DFT results

[rev-vdW-DF2] CH3CHCHC(CH3)O(ads) on RuAl(100) with Al termination (remark: this method missed its lab check): binding energy to the surface (negative if bound) = -2.71 eV, E_f [CH4(g)/H2O(g)/H2(g) reference] = 2.69 eV
[rev-vdW-DF2//r2SCAN+rVV10] O3 adsorbed on the clean β-Si3N4(0001) surface, molecular adsorption, coverage 0.67 nm⁻² (remark: not checked against measurements; the surface is metastable, as it has a lower form; at best metastable, as a reacted form is lower in r2SCAN+rVV10): ΔE_ads (negative means binding) = -3.05 eV
[HSE06-D3//r2SCAN+rVV10] tris(N,N'-diisopropylformamidinato)indium adsorbed on α-cristobalite SiO2(101) with 4.9 single silanols per nm², molecular adsorption, coverage 0.61 nm⁻² (remark: the same calculation in r2SCAN+rVV10 missed its lab check): ΔE_ads (negative means binding) = -1.12 eV
[rev-vdW-DF2] CH3NH2 adsorbed on Si-terminated MnP-type RhSi(011) (axes b < a < c) (remark: this method missed its lab check): binding energy to the surface (negative if bound) = -1.45 eV, E_f [CH4(g)/NH3(g)/H2(g) reference] = -0.41 eV
[RPBE-D3//r2SCAN+rVV10] Si2Cl6 adsorption on clean P4_2/mnm SnO2(110), molecular adsorption, coverage 0.78 nm⁻² (remark: not checked against measurements; depends on the slab's thickness; at best metastable, as a reacted form is lower in r2SCAN+rVV10): ΔE_ads (negative means binding) = -0.68 eV
[HSE06-D3//r2SCAN+rVV10] adsorbed SiH3(NiPr2) on an unsupported WSe2 monolayer, molecular adsorption, coverage 0.66 nm⁻² (remark: not checked against measurements): ΔE_ads (negative means binding) = -0.79 eV
[HSE06-D3//r2SCAN+rVV10] AlMe2Cl adsorbed on Ge(100)-(2×1), with one SH and one H on each dimer, and every SH on the same side of the row, molecular adsorption, coverage 0.78 nm⁻² (remark: not checked against measurements; counts from the monomer, though the vapour can be largely dimers): ΔE_ads (negative means binding) = -1.13 eV
[r2SCAN+rVV10] N2 adsorbed on bare AlN(10-10), coverage 1.08 per nm², intact (remark: not checked against measurements): ΔE_ads (negative means binding) = -0.48 eV
[optB88-vdW//rev-vdW-DF2] AlClI2(ads) on Al3Ti(110) with Al termination (remark: the same calculation in rev-vdW-DF2 missed its lab check; some starts fell apart, so it may be short-lived): binding energy to the surface (negative if bound) = -2.28 eV, formation energy referenced to solid Al and gas-phase HCl, HI and H2 = -5.34 eV
[r2SCAN+rVV10//rev-vdW-DF2] Rh(acac)3 adsorbate on the (111) face of Rh bearing an adlayer of 23.5 boron atoms per square nanometer, 1.57 nm² cell, acac: acetylacetonate (remark: the same calculation in rev-vdW-DF2 missed its lab check on clean surfaces; the surface itself rearranges; the layer has a lower arrangement that the search missed; the search may have missed a lower arrangement of the layer; the slab's lower magnetic state isn't used): binding energy to the surface (negative if bound) = -1.72 eV, change in adsorbate binding energy from the clean surface (positive = weakened, negative = strengthened) = 1.55 eV
[r2SCAN+rVV10 in VASP] Si(nPr)Cl3 adsorbed on bare Mo(110), molecular adsorption, coverage 0.89 nm⁻² (remark: this method missed its lab check; at best metastable, as a reacted form is lower in r2SCAN+rVV10): ΔE_ads (negative means binding) = -1.03 eV
[rev-vdW-DF2] adsorbed C2H2 on the Ru/Si-terminated (110) surface of CsCl-type RuSi (remark: this method missed its lab check): binding energy to the surface (negative if bound) = -1.87 eV, formation energy relative to CH4(g) and H2(g) = 2.63 eV